Computed values

| Crystal | Symmetry | System | Functional | Remark | Result |
|---|---|---|---|---|---|
| monoclinic CsAsSe₃ | P2₁, monoclinic | - | DFT-r2SCAN | - | shear modulus 7 GPa; Young's modulus 19 GPa |
| monoclinic CaAsI | P2₁/m, monoclinic | - | DFT-r2SCAN | - | net magnetic moment 0.0 μB/atom |
| monoclinic MgMn₉Co₈Al₁₈ | C2/m, monoclinic | - | DFT-r2SCAN | - | shear modulus 73 GPa; Young's modulus 176 GPa |
| Ta5Mo3 | P4/mmm | - | DFT-r2SCAN | - | root-mean-square Fermi velocity 5.77 10⁵ m/s; plasma frequency along a 7.34 eV; plasma frequency along b 7.34 eV; plasma frequency along c 5.44 eV |
| rhombohedral Fe₆AlGe | R3̄m, rhombohedral | (101̄4) surface plane | DFT-r2SCAN | - | surface energy 2.0 J/m2 |
| orthorhombic LaYO₃ | - | - | DFT-HSE06 | - | theoretical least direct gap 6.36 eV; theoretical band gap with spin-orbit coupling 6.34 eV; density 6.04 g/cm³; energy above competing phases 31 meV/atom |
| chalcopyrite BeGeP₂ | - | - | an optimally tuned hybrid (PBE-based) | - | tuned share of exact exchange at short range 21.5 %; spread of the Wannier function that it's tuned on 1.82 Å² |
| Zr2Al3C4 | P63/mmc | - | r²SCAN, from the Fermi surface | - | mean plasma frequency 3.79 eV |
| CdPtRh2O6 | Cmmm | neutral O vacancy, O-rich | DFT-r2SCAN | - | formation energy 2.7 eV |
| orthorhombic ScTi₁₅N₈ | Imm2, orthorhombic | - | DFT-r2SCAN | - | bulk modulus 210 GPa |
| tetragonal W₂CuAl₅ | P4/mmm, tetragonal | - | DFT-r2SCAN | - | formation energy -0.2 eV/atom |
| Na2Ti12O25 | P1 | - | r²SCAN+U | - | density 3.49 g/cm³; energy above competing phases 17 meV/atom |
| Mg2CdSe3 | I-4m2 | - | r²SCAN+rVV10 | - | net magnetic moment 0.0 μB/atom |
| monoclinic Pr₃CoC₄ | C2/m, monoclinic | (001) surface plane, spin-unpolarized | DFT-r2SCAN | - | work function 2.3 eV |
| Cu3TiO6 | C2/m | - | DFT-r2SCAN | - | largest atomic moment 0.89 μB; magnetisation 0.00 T; lead of parallel spins over the best other order -3 meV per magnetic atom |
| hexagonal SrIn₂As₂ | P6₃/mmc, hexagonal | - | HSE06 with spin-orbit coupling where it matters, at 300 K | - | density-of-states mass of the holes in HSE06 0.17 mₑ |
| orthorhombic CaSnN₂ | Pna2₁, orthorhombic | - | r²SCAN+rVV10 | - | shear modulus 34 GPa; Young's modulus 92 GPa |
| Nd4Mg3Co2 | P2/m | - | DFT-r2SCAN | 4f moments left out; the magnetic order is undecided | net magnetic moment 0.0 μB/atom |
| tetragonal Ti₂CuGa | P4/mmm, tetragonal | (100) surface plane | DFT-PBEsol | - | surface energy 1.9 J/m2 |
| monoclinic Na₂ZnPtO₄ | P2/c, monoclinic | - | a calculation of effective masses (r²SCAN on HSE06's structure, without spin-orbit coupling) | - | distance from the electrons' edge to the other spin's 0.00 eV; electrons' distance to the next band at their edge 0.37 eV; holes' least distance to the next band, among the states near their edge 0.20 eV; hole mass in the lightest direction 2.76 mₑ; hole mass in the heaviest direction 5.02 mₑ; distance from the holes' edge to the other spin's 0.00 eV |
| rhombohedral Y₃N₂ | R3̄m, rhombohedral | - | r²SCAN+rVV10 | the magnetic order is undecided | largest atomic moment 0.10 μB; magnetisation 0.02 T; size of the spin polarisation at Fermi level 8 %; lead of parallel spins over the best other order 2 meV per magnetic atom |
| tetragonal Ba₃Sn₂ | P4₃2₁2, tetragonal | - | the study of doping limits (r²SCAN+rVV10, against HSE06's band edges) | - | n-type doping limit below the conduction-band bottom -0.22 eV; p-type doping limit above the valence-band top -0.42 eV |
| hexagonal Ca₂Mg₂NiAs₃ | P6₃/mmc, hexagonal | - | DFT-r2SCAN | the magnetic order is undecided | largest atomic moment 0.38 μB; magnetisation 0.03 T; size of the spin polarisation at Fermi level 69 %; lead of parallel spins over the best other order 0.0 meV per magnetic atom |
| 3C-SiC | - | point defect B(Si) | a hydrogen-like model (on r²SCAN's band mass) | a hydrogen-like estimate | defect's deepest level, from the nearer band edge 0.18 eV; dopant acceptor level above the valence-band top 0.18 eV |
| orthorhombic La₅IrAu₂ | Pbam, orthorhombic | - | r²SCAN+rVV10 | - | net magnetic moment 0.0 μB/atom |
| orthorhombic Sr₄(CN₂)N₂ | Pnma, orthorhombic | - | DFT-r2SCAN | - | density 4.12 g/cm³; energy above competing phases -9 meV/atom; cohesive energy 4.61 eV/atom |
| wolframite InTaO4 | P2/c | (010) surface | band alignment (HSE06, as a correction to r²SCAN) | - | barrier for electrons from InP by HSE06 1.61 eV; barrier for holes from InP by HSE06 2.37 eV; limiting barrier from InP by HSE06 at the most stable face 1.61 eV |
| hexagonal Hf₃GeN₂ | P6₃/mmc, hexagonal | - | DFT-r2SCAN | - | share of the equilibrium shape on {0001} 4.6 % |
| η6-Cu₅Sn₄ | C2, monoclinic | - | r²SCAN+rVV10 | - | elongation of the equilibrium shape 1.05; flatness of the equilibrium shape 1; share of the equilibrium shape on its main form of face 20 %; mean surface energy of the equilibrium shape 1.043 J/m²; formation energy of a 5 nm particle 0.141 eV per atom; sphericity of the equilibrium shape 0.96 |
| cubic Zn₂Ni₃SbO₈ | P4₃32, cubic | (110) surface plane | DFT-r2SCAN | - | surface energy 1.5 J/m2 |
| tetragonal CaRh₂B₂C | I4/mmm, tetragonal | - | DFT-r2SCAN | - | formation energy -0.5 eV/atom |
| rhombohedral CaPb₃Te₄ | R3̄m, rhombohedral | - | r²SCAN+rVV10 | - | net magnetic moment 0.0 μB/atom |